Crystal; Space group; Case; Functional; DFT-MD volume of the crystalline solid at 1200 K [A^3/atom]
TaNbC2; I41/amd; temperature: 1200, phases: crystal; r2SCAN meta-GGA; 11.52